InSbSe (space group C2/m) | r2SCAN+rVV10 | magnetization M: 0.00 μB per atom
InMoTi₂ (space group Fm-3m) | r²SCAN | magnetization M: 0.00 μB per atom
Co2MnSe4 (space group C2/m) | r2SCAN+rVV10 | magnetization M: 0.71 μB per atom
Bi₈PbGe₅O₂₄ (space group I-4) | r²SCAN | magnetization M: 0.00 μB per atom
Ta₅Sr₂O₉ (space group P4/mmm) | r²SCAN | magnetization M: 0.00 μB per atom
Hf₃C₂O (space group C2/m) | r2SCAN+rVV10 | magnetization M: 0.00 μB per atom
RhFeSb₄ (space group P-1) | r²SCAN | magnetization M: 0.00 μB per atom
SnCs₂Te₄ (space group Pnma) | r2SCAN+rVV10 | magnetization M: 0.00 μB per atom